DFT results

[DFT-r2SCAN] GaCuSrGe2 [No. 119]: nearest neighbours (Ge–Ge) = 2.52 Å, nearest neighbours (Cu–Ge) = 2.56 Å, nearest neighbours (Ga–Ge) = 2.56 Å, nearest neighbours (Sr–Ge) = 3.34 Å
[DFT-r2SCAN] Ni4V3P4 [No. 6] (remark: metallic, and in good metals electrons carry most of the heat): bulk over shear modulus = 1.87, longitudinal sound speed = 7.09 km/s, transverse sound speed = 3.96 km/s, mean sound speed = 4.41 km/s, Debye temperature = 568 K, minimum lattice thermal conductivity = 1.6 W/(m K)
[DFT-r2SCAN] Ga2Ni2YB [No. 123]: shear modulus = 78.2 GPa, Young's modulus = 197 GPa, Poisson ratio = 0.26, density = 7.00 g/cm³, hydrostatic bulk modulus = 137 GPa, universal anisotropy index = 0.35
[DFT-r2SCAN] Ti2Fe3Ge [P63/mmc]: magnetic moment = 0.69 μB per atom
[DFT-r2SCAN] CuLaCa2Sr [No. 123] (remark: metallic, and in good metals electrons carry most of the heat): bulk over shear modulus = 1.72, longitudinal sound speed = 3.69 km/s, transverse sound speed = 2.11 km/s, mean sound speed = 2.35 km/s, Debye temperature = 207 K, minimum lattice thermal conductivity = 0.39 W/(m K)
[DFT-r2SCAN] Zr2Ir12Si7 [P-3]: formation energy = -0.84 eV per atom
[DFT-r2SCAN] In2Pt6B [No. 225]: unscreened plasma energy of free electrons = 3.59 eV, lowest plasmon = 21.60 eV, plasmonic quality −ε1/ε2 at 633 nm = 0.32, sunlight absorbed by an opaque piece = 41 %, daylight through a 10 nm film = 19 %, mean interband ε2 from 800 to 2500 nm = 24
[DFT-r2SCAN] Al2Bi5O12 [No. 12]: hydrostatic bulk modulus = 131 GPa
[DFT-r2SCAN] Zn4TaTi [No. 47]: plasma frequency = 3.12 eV, rms Fermi velocity = 3.44 ×10⁵ m/s, resistivity times mean free path = 18.6 ×10⁻¹⁶ Ω m², lowest plasma frequency = 2.20 eV, highest plasma frequency = 4.36 eV, resistivity times mean free path along best axis = 10.7 ×10⁻¹⁶ Ω m²
[DFT-r2SCAN] K7Cs6 [No. 194]: mean Bader charge (Cs) = 0.37 e, mean Bader charge (K) = -0.19 e
[r2SCAN+U] NiMgO3 [No. 62]: electron density of states mass = 2.1 m_e, effective density of conduction states at 300 K = 7.8e+19 per cm³, distance to the next conduction band = 0.00 eV, hole mass = 3.2 m_e, hole density of states mass = 12 m_e, effective density of valence states at 300 K = 1.1e+21 per cm³
[DFT-HSE06] CuTlFr2I6 [No. 225]: calculated band gap with spin-orbit coupling = 0.00 eV
[r2SCAN+rVV10] La2CaTe2 [No. 127]: states at Fermi level with spin-orbit coupling = 0.84 per eV per atom
[DFT-r2SCAN] La2Ni2In [Cmmm]: absorption of a small sphere in water (400 to 700 nm) = 18 μm²/μm³, absorption of a small sphere in water (700 to 1350 nm) = 5.4 μm²/μm³
[r2SCAN+rVV10] CuPdBa2Sb2 [No. 187]: interband ε2 (0.5 eV) = 9.2, interband ε2 (0.75 eV) = 9.6, interband ε2 (1 eV) = 16, interband ε2 (1.25 eV) = 4.8, interband ε2 (1.5 eV) = 7.0, interband ε2 (2 eV) = 9.8
[DFT-r2SCAN] SnRuNiSc [No. 216]: calculated band gap = 0.00 eV